Computed values

formula	system	theory	remark	E(TS) − E(adsorbed reactants) [eV]	relative energy of the TS (separated reactants = 0) [eV]	activation barrier for the reverse reaction, starting from the adsorbed products [eV]	overall barrier E_b (biggest climb from any state to a downstream state, up to and including desorption) [eV]
α-cristobalite SiO₂(101) with a single-silanol surface concentration of 4.9 × 10¹⁴ cm⁻²	reaction B-O-H* + GaMe3 → B-O-GaMe2* + CH4 (next cycle's ligand exchange; following O-H* + BCl3 → O-BCl2* + HCl and then O-BCl2* + H2O → O-BCl(OH)* + HCl and then O-BCl(OH)* + H2O → O-B(OH)2* + HCl; the grafted B is bonded to one O of the surface), calculated in a cell of 1.63 square nanometers	rev-vdW-DF2//r2SCAN+rVV10	r2SCAN+rVV10 missed its lab check on barriers	0.88	0.15	1.48	0.88